Computed values

Q: What does r²SCAN+rVV10 give for monoclinic C4H16Fe3N4Se4 (C2/c)?
A: The electron effective mass at 2° from the c axis is 5.9 m0, the electron effective mass along b is 25 m0 and the electron mass in a direction 2° away from the perpendicular to the b–c plane is 36 m0.

Q: What does r²SCAN+rVV10 give for CmHI2 (R3m)?
A: The in-plane (ab) electron effective mass is 37 m0.

Q: What does r²SCAN+rVV10 give for C16H17N5O2 (Cc)?
A: The electron effective mass along b is 5.9 m0, the me* at 8° from a is 8.4 m0 and the me* (8° from c*) is 16 m0.

Task: estimate the r2SCAN result for monoclinic AgZr2TeO8 (C2/m).
Answer: me* (19° from c*) 1.9 m0, electron effective mass along b 2.6 m0 and me* at 19° from a 7.8 m0